First-principles data

low-density non-crystalline InGaZnO4 (mass density 5.53 g/cm³), In atom (neighbours O at 2.15, 2.18, 2.20, 2.23 and 2.33 Å; H at 1.84 Å; nearest metal In at 3.15 Å; 1.84 Å from the defect) at interstitial H (charge -1; as H on metal; nearest metals In at 1.8 Å, In at 2.3 Å, Ga at 3.2 Å, Zn at 3.5 Å and Ga at 3.5 Å)
functional: HSE06 ΔSCF on r²SCAN geometries
remark: not checked against measurements; a learned potential made the glass; usually not the lowest form at this charge; without the cell's charged background, about 0.2 eV higher per unit of positive charge
core-level In 3d binding-energy shift (relative to its element's mean in the defect-free film): -0.33 eV

non-crystalline In-Zn oxide of metal composition In:Zn = 1:1, In atom (neighbours O at 2.04, 2.09, 2.31 and 2.37 Å; H at 1.70 Å; nearest metal Zn at 3.14 Å; 1.7 Å from the defect) at an O vacancy holding one H (charge -1; as H on metal; the missing O was bonded to 4 In; nearest metals In at 1.9 Å, In at 2.1 Å, In at 2.3 Å, In at 2.6 Å and Zn at 3.1 Å)
functional: r²SCAN ΔSCF
remark: not checked against measurements; a learned potential made the glass; it may ionize in a larger cell; metals trap two of the electrons, and in HSE06 such forms are almost never as stable as charge +1; without the cell's charged background, about 0.2 eV higher per unit of positive charge
core-level In 3d binding-energy shift (relative to its element's mean in the defect-free film): -0.28 eV

a-In2O3, In atom (neighbours O at 2.10, 2.14, 2.22, 2.25, 2.29 and 2.30 Å; nearest metal In at 3.25 Å), pristine, quenched model 3
functional: r²SCAN ΔSCF
remark: not checked against measurements; a learned potential made the glass
core-level In 3d binding-energy shift (relative to its element's mean in the defect-free film): 0.24 eV

amorphous In-Ga-Zn oxide (In:Ga:Zn = 3:2:1), In atom (neighbours O at 2.08, 2.16, 2.18, 2.18 and 2.28 Å; H at 1.94 Å; nearest metal Ga at 3.09 Å; 1.94 Å from the defect) at an O vacancy holding one H (charge -1; as H on metal; the missing O was bonded to 3 In and 1 Ga; nearest metals Ga at 2.0 Å, In at 2.3 Å, In at 2.3 Å, In at 2.8 Å and Zn at 3.5 Å)
functional: HSE06 ΔSCF on r²SCAN geometries
remark: not checked against measurements; a learned potential made the glass; it may ionize in a larger cell; metals trap two of the electrons, and in HSE06 such forms are almost never as stable as charge +1; includes a lasting rearrangement of the glass; without the cell's charged background, about 0.2 eV higher per unit of positive charge
core-level In 3d binding-energy shift (relative to its element's mean in the defect-free film): -0.22 eV